Simulation summary

We ran PET-OMAD-S+D3(BJ) (machine-learned potential) on Al₂As₅Ga₅Sb₂ in R3m, #160 (+4.5% uniaxial strain parallel to [0001]) and found that its volume is 24.2 Å³ per atom.